First-principles data

At the optB88-vdW//rev-vdW-DF2 level, CO adsorbed on Si-terminated IrSi(011) (axes b < a < c) (remark: the same calculation in rev-vdW-DF2 missed its lab check) shows an adsorption energy (negative if bound) of -1.44 eV and a formation energy (against CH4(g), H2O(g) and H2(g)) of 1.19 eV.

According to rev-vdW-DF2//r2SCAN+rVV10, aniline adsorbed on α-quartz SiO2(0001) with 9.7 geminal silanols per nm² (molecular adsorption, coverage 0.70 nm⁻²) (remark: the same calculation in r2SCAN+rVV10 missed its lab check) has an adsorption energy (negative if bound) of -0.63 eV.

According to rev-vdW-DF2//r2SCAN+rVV10, EtOH adsorbed on Ge(100)-(2×1), with one H on each dimer atom (coverage 0.78 per nm², intact) (remark: not checked against measurements) has an adsorption energy (negative if bound) of -0.30 eV.

According to HSE06-D3//r2SCAN+rVV10, BCl3 adsorbed on bare MgO(100) (coverage 0.71 per nm², intact) (remark: not checked against measurements; a bond of the surface opens) has an adsorption energy (negative if bound) of -2.57 eV.